Computed values

Compound & Space group & Case & Theory & Remark & Smallest-magnitude principal value of the ¹⁴N hyperfine tensor [MHz] & ¹⁴N principal hyperfine coupling constant (middle by magnitude) [MHz] & Principal ¹⁴N hyperfine coupling constant of largest magnitude [MHz] & Core-polarization contribution to the ¹⁴N isotropic hyperfine coupling constant [MHz] \\
\hline
beta-Si3N4 & P63/m & P on Si's site next to a vacancy of N, charge +1, spin 1/2, on the N site with 3 Si at a mean 1.74 Å, about C1 symmetry, nucleus: N with 1 P at 1.68 Å and 2 Si at 1.76 to 1.77 Å, 1.68 Å from the atom with the most spin & HSE06 & this charge is never the stable one & 7.27 & 7.39 & 19.6 & -3.79 \\